First-principles data

Compound & Space group & System & Method & Remark & Electron affinity χ [eV] & observed \\
\hline
rhombohedral MoS$_{2}$ & - & 2D sheet, 3 layers & PBE+D3(BJ) & doubtful & 4.16 & MoS2 (P63/mmc): electron affinity = 4 eV \\
ordered GaTe$_{0.5}$Se$_{0.5}$ & P3m1 & 2D sheet, 1 layer & PBE+D3 & doubtful & 4.18 & - \\
InCl (001) surface & Cmcm & 11.3 Å film & r2SCAN meta-GGA & - & 3.22 & - \\
rock-salt PbSe (110) surface & Fm$\bar{3}$m & 13.2 Å film & HSE06 hybrid DFT & - & 3.51 & PbSe (Fm-3m): electron affinity = 4.2 eV \\
ordered Sc$_{0.5}$Al$_{0.5}$N & - & (11$\bar{2}$0) thin film, about 8 Å thick ({110} on the underlying cubic axes), with B for the outermost Al & DFT (PBEsol) & - & 3.08 & - \\
β-AlGaO3 & C2/m & (100) surface, 11.8 Å film & DFT-LDA & - & 4.37 & - \\
Tl$_{3}$Cl$_{2}$I (11$\bar{2}$0) surface & P$\bar{6}$m2 & 9.2 Å film & DFT (PBEsol) & - & 2.84 & - \\
theta-Al$_{2}$O$_{3}$ (100) surface & C2/m & 11.6 Å film & DFT (PBE) & - & 2.65 & Al2O3 (phase not stated): electron affinity = 1.92 eV \\
rhombohedral LiNbO$_{3}$ (11$\bar{2}$0) surface & R3c & 5.1 Å film & DFT (PBEsol) & - & 2.79 & LiNbO3 (R3c): electron affinity = 1.5 eV \\
tetragonal GeO$_{2}$ (101) surface & - & 4.8 Å film & r2SCAN meta-GGA & - & 4.36 & - \\
ScSbSe$_{2}$Te & R3m & 2D sheet, 1 layer & r2SCAN meta-GGA & doubtful & 3.93 & - \\
GaSb & - & (110) thin film, about 9 Å thick & PBEsol+D3 & - & 3.85 & - \\
moganite (SiO$_{2}$) & - & (001) facet, 13.7 Å film & DFT-LDA & - & 5.00 & SiO2 (amorphous): electron affinity = 0.9 eV (300 K, approximate) \\
α-CsHF2 & I4/mcm & (100) surface, 12.2 Å film & DFT-LDA & - & 1.20 & - \\
ordered In$_{0.75}$Ga$_{0.25}$Sb (010) surface & Cm & 9.2 Å film & vdW-DF-cx & - & 3.81 & - \\
ordered In$_{0.5}$Ga$_{0.5}$As (11$\bar{2}$0) surface & R3m & 10.6 Å film & PBE+D3(BJ) & - & 3.99 & - \\
valentinite (Sb$_{2}$O$_{3}$) & - & (001) facet, 10.8 Å film & HSE06 hybrid DFT & - & 3.08 & - \\
In2GaAs3 & I-4m2 & (100) surface, 8.4 Å film & DFT (PBE) & - & 3.98 & - \\
CdTe & - & (10$\bar{1}$0) thin film, about 12 Å thick, with S for the outermost Te & HSE06@PBE & - & 4.17 & - \\
SnSi$_{2}$Ge$_{3}$ (100) surface & I$\bar{4}$m2 & 8.1 Å film, hydrogen-capped & DFT (PBEsol) & - & 3.55 & - \\
InGa$_{2}$AsSb$_{2}$ (11$\bar{2}$0) surface & P3m1 & 8.8 Å film & r2SCAN+D4 & - & 3.93 & - \\
ordered Ge$_{0.25}$Si$_{0.75}$ (100) surface & C2/m & 12.6 Å film, hydrogen-capped & DFT (PBEsol) & - & 3.90 & - \\
BiSb$_{3}$Te$_{6}$ & Cm & 2D sheet, 2 layers & PBE+D3(BJ) & - & 4.33 & - \\
ordered ZnS$_{0.25}$Se$_{0.5}$Te$_{0.25}$ (11$\bar{2}$0) surface & P3m1 & 6.0 Å film & DFT (PBEsol) & - & 3.52 & - \\
BiSbSeTe$_{2}$ & P2/m & 2D sheet, 1 layer & PBE+D3(BJ) & - & 4.34 & - \\
Y2O3 & R-3c & (0001) surface, 10.0 Å film & HSE06@PBE & - & 0.99 & Y2O3 (Ia-3): electron affinity = 1.84 eV \\
ordered Sn$_{0.25}$Ge$_{0.75}$ (11$\bar{2}$0) surface & R3m & 6.3 Å film, hydrogen-capped & DFT (PBEsol) & - & 3.61 & - \\
ordered Ga$_{0.5}$Al$_{0.5}$N (11$\bar{2}$0) surface & P3m1 & 7.9 Å film & DFT (PBEsol) & - & 3.61 & - \\
ordered Cd$_{0.5}$Hg$_{0.5}$Se (11$\bar{2}$0) surface & P3m1 & 6.5 Å film & PW91 & - & 3.93 & - \\
ordered In$_{0.5}$Al$_{0.5}$N (110) surface & I$\bar{4}$2d & 5.0 Å film & DFT (PBE) & - & 4.28 & - \\
Sr3CrN3 & P63/m & (0001) surface, 5.3 Å film & DFT (PBEsol) & doubtful & 1.93 & - \\
TiO$_{2}$-II (010) surface & Pbcn & 8.2 Å film & DFT (PBE) & - & 4.48 & TiO2 (phase not stated): electron affinity = 4.2 eV (approximate, solar cell photoanode) \\